DFT results

Task: estimate the DFT-r2SCAN result for N substituting for As at the As core of a 90° Shockley partial in GaAs (gallium(III) arsenide) (space group F-43m, cubic) (Burgers vector 1/6⟨112⟩, line along ⟨110⟩, glide plane (111), core structure: glide set, with the double-period reconstruction, one defect per 16.0 Å of line).
Answer: shortest interatomic distance from N in the bulk crystal (charge state 0) 2.07 angstrom, Lowdin charge of N, bulk defect in charge state 0 -0.71 e and relaxation volume Ω<sub>rel</sub> in the bulk for charge state 0 -29.3 Å^3